Computed values

[transition-state theory on HSE06-D3(BJ)//r2SCAN+rVV10] amorphous HfO2 with a surface F density of 6.7 nm⁻², reaction F* + Hf(NEtMe)4 → NEtMe* + HfF(NEtMe)3 (Hf(NEtMe)4 = tetrakis(ethylmethylamido)hafnium), A = 1.19 nm², P = 10 Pa (remark: not checked against measurements; one patch of a glass that a learned potential made; the slab has a lower form): k_B T² d ln k_des/dT for the gaseous product at 250 °C = 2.01 eV, log10 k_des (k_des in s⁻¹) for the gaseous product at 250 °C = 2.9
[transition-state theory on rev-vdW-DF2//r2SCAN+rVV10] clean Cu(111) surface, Co(CO)3(NO) adsorbed on a full inhibitor layer of butanethiol (bound by BuSH → C4H9S* + ½ H2; 6.1 per nm²), less one molecule per cell,, A = 1.48 nm², P = 10 Pa (remark: not checked against measurements; with estimated vibrations): log10 of the fractional coverage of physisorbed or chemisorbed intact molecules in equilibrium with the gas at 250 °C, not counting reactions = -9.6
[transition-state theory on r2SCAN+rVV10] clean W(110) surface, HfCl4 adsorbed on a full inhibitor layer of imidazole (bound by imidazole → C3H3N2* + ½ H2; 6.1 per nm²), A = 1.48 nm², P = 10 Pa (remark: not checked against measurements; with estimated vibrations): log10 of the fractional coverage of physisorbed or chemisorbed intact molecules in equilibrium with the gas at 250 °C, not counting reactions = -3.7
[transition-state theory on optB88-vdW//r2SCAN+rVV10] a-SiO2 (4.1 OH/nm²), reaction O-[C3H9Si]* + Cu(dmap)2 → O-Cu(dmap)* + [C3H9Si]dmap (Cu(dmap)2 = bis(1-dimethylamino-2-propoxo)copper) at a full inhibitor layer of (dimethylamino)trimethylsilane (bound by SiMe3(NMe2) + H* → SiC3H9* + C2H7N; 2.8 per nm²), A = 1.45 nm², P = 10 Pa (remark: not checked against measurements; an unconfirmed saddle; crowded by its periodic images; one patch of a glass that a learned potential made; the slab has a lower form; with estimated vibrations): decadic logarithm of the rate coefficient in s⁻¹ for reaction out of the adsorbed state at 250 °C = -14.0
[transition-state theory on rev-vdW-DF2//r2SCAN+rVV10] TiN(100) (clean surface), reaction MoCl5 → MoCl4* + Cl* at a full inhibitor layer of p-toluidine (bound by toluidine → C7H8N* + ½ H2; 5.6 per nm²), less one molecule per cell,, A = 1.78 nm², P = 10 Pa (remark: not checked against measurements; each molecule is taken to wait as the bound ion; from a constrained structure, not a true saddle; the adsorbed precursor is ionized, so this holds only at about one per cell; the top may be a constrained point on the way into the layer; with estimated vibrations): decadic logarithm of the rate coefficient in s⁻¹ for reaction out of the adsorbed state at 400 °C = -7.2
[optB88-vdW//r2SCAN+rVV10] Ru(0001), with a full layer of H in fcc hollows, tetrakis(dimethylamido)hafnium adsorbed, 1.01 nm² cell (remark: not checked against measurements): molecular adsorption energy, E(surface + molecule) − E(surface) − E(molecule) = -1.19 eV